Formula & Space group & Case & Functional & Result \\
\hline
Zn2In2O5 & - & sheet, on the lattice of Cd2In2O5 & DFT (PBEsol) & E$_{vac}$ − E$_{CBM}$ 6.40 eV \\
BiRuFe$_2$O$_6$ & R3 & - & DFT (PBEsol) & enthalpy of formation -1.12 eV/atom \\